monoclinic F1 O11 V6 in No. 5 / r²SCAN+U / magnetic moment: 0.39 μB/atom
cubic Co1 Ge1 Rh1 Zn1 in No. 216 / r²SCAN / magnetic moment: 0.00 μB/atom
La4NiIn in P21/m / r²SCAN / magnetic moment: 0.13 μB/atom
monoclinic F9 Na1 Pu2 in No. 9 / r²SCAN+U / magnetic moment: 0.67 μB/atom